Computed values

We ran r²SCAN+rVV10 on Bi(IO₃)(SeO₃) (P2₁/c, monoclinic) and found that its volume is 15.3 Å³ per atom. When Ag₃Au₂Sb (P6̄2m, hexagonal) is calculated with r²SCAN+rVV10, the volume is 18.3 Å³ per atom. When Zn₂SiSe₄ (I4̄, tetragonal) is calculated with DD-r²SCANH with spin-orbit coupling, the excess of the least direct gap over the band gap by DD-r2SCANH is 0.00 eV. We ran HSE on Cs₂GeTe₃ (C2/m, monoclinic) and found that its calculated least direct gap is 1.65 eV, its calculated band gap with spin-orbit coupling is 1.49 eV, its density is 4.13 g/cm³ and its energy above competing phases is 0 meV/atom.